DFT results

enargite-type copper thiophosphate | DFT-PBEsol | formation enthalpy -0.33 eV atom⁻¹
SrTi3O6 (P4/mmm) | DFT (r2SCAN) (remark: doubtful: it includes the strain energy of another functional's geometry) | formation enthalpy -3.05 eV atom⁻¹
TaGeC<sub>2</sub> (P3m1) | revPBE (remark: doubtful: it includes the strain energy of another functional's geometry) | formation enthalpy 0.20 eV atom⁻¹
BaSrZr2O6 (Cmmm) | DFT-PBE | formation enthalpy -3.27 eV atom⁻¹
Ni4GeSi (P-6m2) | DFT-PBE | formation enthalpy -0.38 eV atom⁻¹
GeSSe (P3m1) | MACE-MPA-0+D3(BJ) (machine-learned potential) | formation enthalpy -0.26 eV atom⁻¹
NaBiTe<sub>2</sub> (R-3m) | DFT (r2SCAN) | formation enthalpy -0.65 eV atom⁻¹
Pd<sub>3</sub>Ag<sub>2</sub>Cu<sub>7</sub> (P-4m2) | AM05 (remark: doubtful: it includes the strain energy of another functional's geometry) | formation enthalpy -0.05 eV atom⁻¹
AlBi3In2 (P3m1, trigonal) | MACE-MPA-0 (machine-learned potential) | formation enthalpy 0.05 eV atom⁻¹
FeCrF5 (P-1) | PBE+U | formation enthalpy -2.83 eV atom⁻¹
Hg<sub>3</sub>Zn<sub>3</sub>OTe<sub>5</sub> (P3m1) | DFT-PBEsol | formation enthalpy -0.18 eV atom⁻¹
HfZrNiP (Pm) | DFT (LDA) | formation enthalpy -1.08 eV atom⁻¹
ScSn<sub>2</sub>NbO<sub>6</sub> (P4/mmm) | DFT-PBE (remark: doubtful: it includes the strain energy of another functional's geometry) | formation enthalpy -2.15 eV atom⁻¹
Cd2Ta3 (P4/mbm) | DFT (LDA) | formation enthalpy 0.66 eV atom⁻¹
TiZrO<sub>4</sub> (Pmmn) | DFT (r2SCAN) (remark: doubtful: it includes the strain energy of another functional's geometry) | formation enthalpy -3.43 eV atom⁻¹; vs measured: TiZrO4 (Pbcn): formation enthalpy = -2024.1 kJ/mol (298 K)
Mg<sub>6</sub>WTeO<sub>12</sub> (R-3) | DFT (r2SCAN) | formation enthalpy -2.60 eV atom⁻¹